* boron in silicon (001) strained by −1% and exposed to arsenic at Δμ = −0.55 eV: r2SCAN potential at the clearing threshold -0.975 eV, average surface stress σs 1.85 N/m, phase-boundary distance 0.42 eV, ΔE (segregation) 0.0352 eV